DFT results

crystal  symmetry  case  functional  remark  net magnetic moment μ [μB/atom]
Rb₃NiO₂  -  (100)-oriented slab, about 9 Å thick, with cesium in place of the outermost rubidium  MS-B86bl  -  0.17
monoclinic TlCuBiCl₆(100) surface  C2, #5  thickness t = 3.5 Å  HSE  -  0.11
BaNiF₆  -  (112̄0)-oriented slab, about 11 Å thick, with bromine in place of the outermost fluorine  GGA-PBEsol  -  0.22
Ir3Co4Pt  P4mm  (110) surface, 3.7 Å film  r²SCAN  -  1.46
rhombohedral ScMnNi₃Cu₃  R3, #146  -  SCAN+rVV10  -  0.55
MnNi5  Cmmm  -  PBEsol+SOC  -  0.98
orthorhombic MnPt₂Zn₈(001) surface  Immm, #71  thickness t = 10.5 Å  GGA-PBEsol  not the ground state  0.23
Sc6IrCo5  Cmmm  -  HSE  -  0.09
HfNi8  I4/mmm  -  HISS  -  0.47
tetragonal MnFe₂Ni(100) surface  I4/mmm, #139  thickness t = 3.5 Å  r²SCAN  -  2.75
monoclinic TaMnTe₂  P2₁/c, #14  2D sheet, 1 monolayer  rVV10  -  0.15
cubic Ba₂PoMnO₆  Fm3̄m, #225  -  vdW-DF-C09  not the ground state  0.30